Simulation summary

| compound | space group | case | method | remark | result |
|---|---|---|---|---|---|
| otherwise hydrogen-covered silicon (111) face | - | band of the Si-Si stretch of SiH bonded to two Cl and Si (mixed with the symmetric Si-Cl stretch of Cl bonded to Si; motion of the slab's own bonds; one mode per cell) at the reacting site after the step SiH2Cl2(g) → SiHCl2* + H* (at two neighbouring top atoms (bare Si and bare Si)), cell covering 1.2 square nanometres | r2SCAN+rVV10 | not checked against measurements; the product may have lower forms; less sure, as it couples to atoms that were held | infrared intensity I⊥ (per cell, field perpendicular to the surface plane) 2.0 km/mol |
| hafnium orthosilicate (HfSiO₄) | I4₁/amd, No. 141 | vanadium incorporated on the hafnium sublattice, charge -2, spin 3/2, about C2v symmetry, nucleus: Hf with 8 O at 2.06 to 2.31 Å, 3.44 Å from the atom with the most spin, mean of 2 alike | hybrid DFT (HSE06) | hardly checked against measurements for such a metal; the isotropic part lacks core polarization | isotropic hyperfine coupling constant of ¹⁷⁷Hf 1.94 MHz; ¹⁷⁷Hf dipolar HFC A_dip (A∥ = A_iso + 2A_dip) 0.10 MHz |
| clean anatase TiO₂(101) | - | surface Ti atom (bonded to 5 O, and to N of the adsorbate; 0.8 Å below the adsorbate-free surface's top heavy atom) beside intact adsorbed NF3, surface coverage 0.86 nm⁻² | PBEsol ΔSCF on r2SCAN+rVV10 geometries | its lab check passed, but had no case like this; its calibration, in a metal, may not carry over; at best metastable, as a reacted form is lower; less sure for a transition metal in a compound | Ti 2p3/2 binding energy (referenced to the vacuum level of the adsorbate-free surface, calibrated to one measured line) 462.91 eV |
| O_i in a-In-Ga-Zn-O (In:Ga:Zn = 5:1:6) | - | - | HISS | a learned potential made the glass; not checked against measurements, and a related check on crystals missed | std. dev. of the charge-state transition level ε(0/-2) over sites 0.17 eV; σ[ε(0/-2) − EV] over sites 0.16 eV |
| alpha-SnO | P4/nmm | In on Sn's site next to a vacancy of O, charge +1, atom: O with 3 Sn at 2.15 to 2.26 Å and 1 In at 2.41 Å, 2.4 Å from the defect | PBEsol ΔSCF on r2SCAN geometries | such values missed their lab check | ΔBE(O 1s) vs. defect-free bulk 0.04 eV |
| dehydroxylated α-quartz SiO₂(0001) with a siloxane-bridge termination | - | gain peak (mostly the antisymmetric C-H stretch of CH3 bonded to Si) in the infrared difference spectrum (after less before, reacting groups only, field normal to the surface, 20 cm-1 line width) of the step SiMe3(NMe2) → SiMe3* + NMe2*, cell covering 1.4 square nanometres | r2SCAN+rVV10 | not checked against measurements; the product may have lower forms | increase in infrared intensity per cell (equivalent single line of the same height) 16 km/mol |
| C-type scandia | - | scandium-site vacancy complexed with the hydrogen interstitial (V_Sc–Hᵢ), charge 0, on the Sc site with 6 O at 2.08 to 2.16 Å, atom: O with 1 H at 0.98 Å and 3 Sc at 2.15 to 2.24 Å, 1.0 Å from the defect | PBEsol ΔSCF on r2SCAN geometries | such values missed their lab check | ΔBE(O 1s) vs. defect-free bulk 1.39 eV |
| an O vacancy near the interface of Al2O3 on As-terminated GaAs(001) | - | 2.2 Å into the amorphous Al2O3 from interface 1, the upper As-terminated (001) face of GaAs against Al2O3, at a site bonded to 4 Al, Fermi level at the VBM of GaAs, against O2 molecules | HISS | one site in one model; includes a wider rearrangement of the stack; not converged with the cell's size; not checked against measurements | formation energy (q = 0) 6.34 eV |